Calculated properties

| Crystal | System | Theory | Remark | Decadic logarithm of the uptake rate ratio r(Ru(0001))/r(SiOCH) at 150 °C | Decadic logarithm of the uptake rate ratio r(Ru(0001))/r(SiOCH) at 250 °C | Decadic logarithm of the uptake rate ratio r(Ru(0001))/r(SiOCH) at 350 °C |
|---|---|---|---|---|---|---|
| bare Ru(0001) versus methylated amorphous SiO2 (a model of SiOCH), with 2.8 Si-CH3 and 1.4 OH per nm² | initial uptake of RuO4 after the inhibitor trimethylamine (100 Pa; a layer with a one-molecule gap in each cell wherever it stays), precursor at 10 Pa | transition-state theory on r2SCAN+rVV10 (no better than guessing on published processes) | this method missed its lab check on sticking probabilities; first steps on ideal surfaces, not a film's selectivity; one patch of a glass that a learned potential made; the slab may have a lower form; this approach missed its lab check on selectivity; uptake on Ru(0001) may be too high; uptake on SiOCH may be too low | 13.2 | 11.5 | 10.2 |